Simulation summary

Compound, System, Method, Remark, Result
"methylated amorphous SiO2 (a model of SiOCH), with 2.8 Si-CH3 and 1.4 OH per nm²", "bis(cyclopentadienyl)dimethylhafnium adsorbed, 1.45 nm² cell", transition-state theory on optB88-vdW//r2SCAN+rVV10, not checked against measurements; one patch of a glass that a learned potential made; the slab may have a lower form, Arrhenius E_des for intact molecular desorption at 250 °C 0.81 eV; base-10 logarithm of the rate constant for desorption of the intact molecule in s⁻¹ at 150 °C 8.3; base-10 logarithm of the rate constant for desorption of the intact molecule in s⁻¹ at 250 °C 10.1; base-10 logarithm of the rate constant for desorption of the intact molecule in s⁻¹ at 350 °C 11.4; base-10 logarithm of the rate constant for desorption of the intact molecule in s⁻¹ at 450 °C 12.3
amorphous Si3N4 surface with 4.3 NH2 nm⁻² and 4.3 NH nm⁻², "tetrakis(dimethylamido)hafnium adsorbed on a full inhibitor layer of acetic acid (bound by AcOH + NH2* → C2H3O2* + NH3; 4.3 per nm²), simulation cell cross-section 1.16 nm²", transition-state theory on ωB97M-V//r2SCAN+rVV10, not checked against measurements; one patch of a glass that a learned potential made; the slab has a lower form; with estimated vibrations, Arrhenius E_des for intact molecular desorption at 250 °C 0.87 eV; base-10 logarithm of the rate constant for desorption of the intact molecule in s⁻¹ at 150 °C 8.7; base-10 logarithm of the rate constant for desorption of the intact molecule in s⁻¹ at 250 °C 10.7; base-10 logarithm of the rate constant for desorption of the intact molecule in s⁻¹ at 350 °C 12.1
bare W(110), "tetrakis(dimethylamido)molybdenum adsorbed on a full inhibitor layer of aniline (bound by aniline → C6H6N* + ½ H2; 2.0 per nm²), less one molecule per cell,, 1.48 nm² cell", transition-state theory on rev-vdW-DF2//r2SCAN+rVV10, not checked against measurements; with estimated vibrations, Arrhenius E_des for intact molecular desorption at 250 °C 2.42 eV; base-10 logarithm of the rate constant for desorption of the intact molecule in s⁻¹ at 150 °C -5.7; base-10 logarithm of the rate constant for desorption of the intact molecule in s⁻¹ at 250 °C -0.2; base-10 logarithm of the rate constant for desorption of the intact molecule in s⁻¹ at 350 °C 3.6
bare Ru(0001), "bis(ethylcyclopentadienyl)ruthenium adsorbed on a full inhibitor layer of pentanenitrile (bound by BuCN → C5H8N* + ½ H2; 2.5 per nm²), 1.57 nm² cell", transition-state theory on r2SCAN+rVV10, not checked against measurements; with estimated vibrations, Arrhenius E_des for intact molecular desorption at 250 °C 0.84 eV; log10(ν_des / s⁻¹) for desorption of the intact molecule at 250 °C 18.2; base-10 logarithm of the rate constant for desorption of the intact molecule in s⁻¹ at 150 °C 8.2; base-10 logarithm of the rate constant for desorption of the intact molecule in s⁻¹ at 250 °C 10.2; base-10 logarithm of the rate constant for desorption of the intact molecule in s⁻¹ at 350 °C 11.5